First-principles data

Task: estimate the TASK result for a stack of orthorhombic Hf0.5Zr0.5O2(100) on amorphous Al2O3 (interface 1) (remark: one small model of the interface; the same calculation in HSE06 missed its lab check).
Answer: valence band offset (VBM of orthorhombic Hf0.5Zr0.5O2 less that of amorphous Al2O3) -0.44 eV and conduction band offset (CBM of amorphous Al2O3 less that of orthorhombic Hf0.5Zr0.5O2) 1.36 eV